r2SCAN+rVV10 gives the etch step *Hf + *OH + HCl(g) → *Hf-Cl + H2O(g) (HCl turning OH into H2O) on OH-terminated a-HfO2, 6.7 OH/nm² (1.19 nm² cell) (remark: not checked against measurements; a barrierless path may exist; a higher saddle may lie on the way; a lower path may exist; one patch of a glass that a learned potential made; the saddle covers only a later part of the step) an activation barrier from the start of the path of 0.02 eV and a TS energy relative to separated reactants of -0.56 eV.
DFT (r2SCAN) predicts that a Zn atom occupying a Hf lattice site in ordered Hf0.5Zr0.5O2 (Pc) (net spin 1 μB at charge -1 and 0 μB at charge -2) (remark: one charge is never the lowest (negative U); such barriers missed their lab check, and real ones can be far lower) has a classical activation energy for electron capture at charge -1, from the CC diagram of 1.81 eV.
DFT (r2SCAN) gives an In atom (bonded to 5 O; 3.94 Å from the defect) at an O vacancy holding two H (charge 0; as two H on metals; the missing O was bonded to 4 In; nearest metals In at 2.1 Å, In at 2.2 Å, In at 2.4 Å, In at 2.9 Å and In at 3.9 Å) in amorphous In2O3 (remark: not checked against measurements; a learned potential made the glass; with the core hole its sign may differ) an In 1s BE shift (initial state only) vs. mean In BE of the defect-free film of 0.12 eV and an initial-state In 1s core-level binding energy shift relative to the same atom in the defect-free structure of -0.13 eV.
hybrid DFT (HSE06) gives a Ru interstitial in 4H-silicon carbide (net spin 1 μB at charge +1 and 0 μB at charge 0, in a metastable form at charge +1) (remark: one charge is never the lowest (negative U); such values missed their lab check) a relaxation energy in charge state +1, from the equilibrium geometry of charge state 0 of 0.42 eV, a Huang–Rhys factor for lattice relaxation after the charge-state change 0 → +1, evaluated in charge state +1 of 7.7, an effective phonon frequency ħΩ for charge state +1 in the +1/0 configuration coordinate diagram of 48 meV, a relaxation energy in charge state 0, from the equilibrium geometry of charge state +1 of 0.48 eV, a Huang–Rhys factor for lattice relaxation after the charge-state change +1 → 0, evaluated in charge state 0 of 8.1 and an effective phonon frequency ħΩ for charge state 0 in the +1/0 configuration coordinate diagram of 53 meV.
DFT (r2SCAN) gives cleavage fracture on a (001) plane decorated with Al_Mo substitutional defects in MoSi2 (molybdenum disilicide) (I4/mmm) (C11b structure, 2.44 Al per nm² or 1 per 4 primitive cells of the plane, neutral cell, cut between atomic planes 1.33 Å apart, with Si outermost on both sides, with Al on the relaxed surface after cleaving) a work function Φ (of the face with Al) of 4.6 eV.
HSE06-D3(BJ)//r2SCAN+rVV10 predicts that the reaction O-AlMe(OiPr)* + H2O → O-AlMe(OH)* + iPrOH (co-reactant's ligand exchange; following O-H* + AlMe2(OiPr) → O-AlMe(OiPr)* + CH4; the grafted Al is bonded to one O and one OH of the surface) on SiO2(101) (α-cristobalite, 4.9 single silanols/nm²) (1.63 nm² cell) (remark: not checked against measurements; includes a rearrangement of the surface) has an initial-state adsorption energy ΔE_ads (negative if energetically favourable) of -0.97 eV.
G0W0@ωB97X-D3(BJ)//ωB97X-D3(BJ) predicts that gaseous GaO(OH) (name: hydroxooxogallium) (remark: not checked against measurements) has a binding energy of the occupied level numbered 2 from the HOMO, degenerate sets counted once of 12.1 eV, a binding energy of the occupied level numbered 3 from the HOMO, degenerate sets counted once of 13.5 eV, a binding energy of the occupied level numbered 4 from the HOMO, degenerate sets counted once of 14.6 eV, a binding energy of the occupied level numbered 5 from the HOMO, degenerate sets counted once of 18.3 eV, a binding energy of the occupied level numbered 6 from the HOMO, degenerate sets counted once of 25.6 eV and a binding energy of the occupied level numbered 7 from the HOMO, degenerate sets counted once of 28.0 eV.
HISS gives a Ga vacancy with added 3 H near the interface of SiO2 on the polar faces of GaN (3.3 Å into the GaN from interface 1, the Ga face, (0001), of GaN against SiO2) (remark: one site in one model; shallow levels aren't counted) an equilibrium charge state with EF = E_VBM of GaN of 1 e and a lowest-energy charge state with the Fermi level at the GaN CBM of 0.00 e.
HISS gives C on Si's site next to N on Si's site in diamond cubic Si (Fd-3m) (net spin 1 μB at charge 0 and 0 μB at charge -1) (remark: such values missed their lab check) a relaxation energy in charge state 0, from the equilibrium geometry of charge state -1 of 0.16 eV, a Huang–Rhys factor for lattice relaxation after the charge-state change -1 → 0, evaluated in charge state 0 of 4.2, an effective phonon frequency ħΩ for charge state 0 in the 0/-1 configuration coordinate diagram of 38 meV, a relaxation energy in charge state -1, from the equilibrium geometry of charge state 0 of 0.17 eV, a Huang–Rhys factor for lattice relaxation after the charge-state change 0 → -1, evaluated in charge state -1 of 4.1 and an effective phonon frequency ħΩ for charge state -1 in the 0/-1 configuration coordinate diagram of 41 meV.
rev-vdW-DF2 predicts that the reaction TiCpCl3* → Ti(cyclo[CCHCHCHCH])Cl3* + H* on Al-terminated Al3Ti(110) precovered with 8.6 Cl per nm² (1.4 nm² cell) (remark: this method missed its lab check on clean surfaces' barriers; the surface itself rearranges; an adsorbed state may be short-lived; the layer rearranges into a higher form than its reference, and a lower one may exist; may include a further rebuilding of the surface; the layer is metastable) has a barrier height from the adsorbed reactant to the transition state of 2.07 eV.
hybrid DFT (HSE06) gives a pair made of a B atom occupying a Ga lattice site and a Cd atom occupying a Ga lattice site in wurtzite gallium nitride (P63mc) (in its lowest form at each charge) (remark: not checked against measurements) a formation energy relative to the unstrained crystal at -1.5% hydrostatic volume strain, defect charge 0 of -88 meV, a formation energy relative to the unstrained crystal at +1.5% hydrostatic volume strain, defect charge 0 of 80 meV, an E_form(ε_biax = -2%) − E_form(ε_biax = 0), (001) plane, q = 0 of -218 meV, an E_form(ε_biax = +2%) − E_form(ε_biax = 0), (001) plane, q = 0 of 131 meV, a strain-induced shift in formation energy for the lowest-energy defect orientation, uniaxial stress along [100], -1% strain, q = 0 of -63 meV and a strain-induced shift in formation energy for the lowest-energy defect orientation, uniaxial stress along [100], +1% strain, q = 0 of 8 meV.
r2SCAN + T-matrix predicts that a Fe atom occupying an In lattice site in ZnInGaO4 (indium gallium zinc oxide) (R3m) (ordered model, charge +2, 3 unpaired electrons) (remark: not checked against measurements; the defect's scattering is probably a little low; a charged defect's resonance can depend on the cell's size; leaves out scattering by the defect's spin or reorientation; the change in the bonds probably reaches beyond the atoms calculated; the real, disordered material conducts heat much less well) has a first (lowest) phonon-scattering resonance frequency, from phase shifts, whether sharp or broad of 2.4 THz.
r2SCAN with HSE06 band edges predicts that an Ir atom occupying an In lattice site in w-indium nitride (with the pure elements as reservoirs) (remark: an unsure finite-size correction; not checked against measurements) has a formation energy with the Fermi level at midgap of 1.64 eV and a most stable charge state with the Fermi level at midgap of 2 e.
hybrid DFT (HSE06) predicts that a Sc atom occupying a Ge lattice site in rutile germanium dioxide (P42/mnm) (charge 0, spin 1/2, about Cs symmetry, nucleus: Ge with 6 O at 1.88 to 1.91 Å, 4.32 Å from the atom with the most spin, mean of 2 alike) has a ⁷³Ge NQCC (eQV_zz/h) of 16.2 MHz, an electric field gradient asymmetry parameter of 0.54 and a net unpaired spin inside the atomic Voronoi polyhedron of 0.000 electrons.
G0W0@ωB97X-D3(BJ)//ωB97X-D3(BJ) gives gaseous CF3CHF (name: 1,2,2,2-tetrafluoroethyl radical) (remark: not checked against measurements) a binding energy of the occupied level numbered 7 from the HOMO, degenerate sets counted once of 18.2 eV, a binding energy of the occupied level numbered 8 from the HOMO, degenerate sets counted once of 19.0 eV, a binding energy of the occupied level numbered 9 from the HOMO, degenerate sets counted once of 20.6 eV, a binding energy of the occupied level numbered 10 from the HOMO, degenerate sets counted once of 20.9 eV, a binding energy of the occupied level numbered 11 from the HOMO, degenerate sets counted once of 22.9 eV and a binding energy of the occupied level numbered 12 from the HOMO, degenerate sets counted once of 25.5 eV.
ωB97M-V/C-PCM//B3LYP-D4 predicts that the aqueous cleavage of the Ti-N bond of Ti(OOH)(OH)2-NHTi(OH)3 (a cluster model of titanium nitride in peroxide) by HO2⁻ (keeping its O-O bond) (3 further explicit waters, etchant at 1 mol/L, an alternative to the lowest path found, a path on which the metal first binds the new group) (remark: this method missed its lab check; the metal has fewer neighbors than in many solids, so may react far more easily than its film; the metal may hold too few waters; ωB97M-V's barriers on metals are below measured ones; forms with a further bridge, which can be much lower, were left out) has a largest free energy barrier at 25 °C measured from the reactants or any preceding minimum of 38.1 kJ/mol.
RPBE predicts that Si diffusion along the Σ5 (001) twist GB in fcc Al (remark: the same calculation in r2SCAN missed its lab check) has a solute segregation energy from the preferred site in bulk aluminum (negative for binding) of -0.20 eV.
r2SCAN+rVV10 predicts that a neutral P atom on N's site in AlN(0001) covered with H (H on three top atoms in four, 1.00 nm² cell) (remark: includes a rearrangement of the surface; its k-points omit Γ, so the gap may be too wide) has a slab HOMO w.r.t. the vacuum level, P in the second atomic plane of -7.62 eV, an E_LUMO − E_vac of the slab with P in atomic layer 2 of -3.65 eV, a highest occupied level of the slab (with P in the sixth atomic layer, relative to vacuum) of -8.15 eV and a lowest unoccupied level of the slab (with P in the sixth atomic layer, relative to vacuum) of -4.18 eV.
DFT (r2SCAN) predicts that an interstitial hydrogen atom paired with a substitutional sulfur atom on the molybdenum site in Mo (molybdenum) (Im-3m) (108-site supercell, 2.18 Å apart, sharing no host neighbours, H beside 3 Mo) has a displacement of S from the ideal lattice site of 0.71 angstrom.
PBEsol on r2SCAN geometries gives V on W's site in W2C (P-31m) (remark: not checked against measurements) a heat of solution of vanadium (references: bulk V and bulk W) of -1.00 eV.
PBEsol on r2SCAN+rVV10 geometries predicts that a shorted capacitor of polar (Pca21) Hf0.5Zr0.5O2 (001) between O-ended RuO2(100) electrodes (8 cation planes thick, ordered alloy, rutile RuO2 strained to fit the film, abrupt single-domain model, polarization counted from cubic fluorite, with 1/2 H added for each outermost cation at its top interface) (remark: not checked against measurements; an electrode reconstructed; an energy is sensitive to spin) has an energy of the up-polarized state relative to the down-polarized state of 0.33 J/m².
r2SCAN+rVV10 predicts that the band of the bend of CH bonded to two C and Ir (mixed with the C-C stretch of CH bonded to two C and Ir; the 4th highest in wavenumber of 6 such; one mode per cell) at the reacting site after the step RuCp2 → Ru(C5H5)* + C5H5* on p(2×2)-O on Ir(111) at a quarter monolayer in fcc hollows (1.0 nm² cell) (remark: the product may have lower forms) has a contrib. of named motion to band of 79 %.
r2SCAN with half a core hole gives an O atom (neighbours Ga at 1.81 Å (which has 4 O), In at 2.05 Å (6 O), In at 2.08 Å (6 O); 3.52 Å from the defect) at an O vacancy (charge +2; the missing O was bonded to 2 In and 1 Ga; nearest metals Ga at 1.9 Å, In at 2.5 Å, In at 2.8 Å, In at 3.2 Å and In at 3.6 Å) in a-InGaO (In:Ga = 2:1) (1 eV broadening, energy scale calibrated to ZnO's measured peak) (remark: such values missed their lab check; a learned potential made the glass; includes a lasting rearrangement of the glass) a X-ray absorption onset E_onset at the O K edge (0.25 Mb criterion) of 532.38 eV, a centroid energy of the O K-edge absorption spectrum between 528 and 548 eV of 539.35 eV, a X-ray absorption peak energy Ep (O K edge, 1st of 2 peaks) of 534.2 eV and an energy of the 2nd of 2 maxima in the oxygen K-edge X-ray absorption spectrum of 539.4 eV.
DFT (r2SCAN) predicts that an O atom (of a hydroxyl; neighbours In at 2.18 Å (which has 5 O), In at 2.20 Å (6 O), Zn at 2.38 Å (5 O); H at 0.998 Å; 1.0 Å from the defect) at interstitial H (charge +1; as a hydroxyl; nearest metals Zn at 2.4 Å, Ga at 2.4 Å, In at 2.4 Å, In at 2.5 Å and Zn at 2.6 Å) in In-Ga-Zn oxide (amorphous, 5:1:3 metal atomic ratio) (remark: not checked against measurements; a learned potential made the glass; without the cell's charged background, about 0.2 eV higher per unit of positive charge; with the core hole its sign may differ) has an O 1s BE shift (initial state only) vs. mean O BE of the defect-free film of 0.48 eV and an initial-state O 1s core-level binding energy shift relative to the same atom in the defect-free structure of 0.80 eV.